Computed values

Hg₄Cd₂SeS₅ in Cm, #8 was studied in hybrid DFT (HSE06) (remark: doubtful: it includes the strain energy of another functional's geometry), where its mixing energy relative to CdHg₂S₃ and CdHg₂Se₃ in the Cmc21 structure equals 4.113 meV atom⁻¹.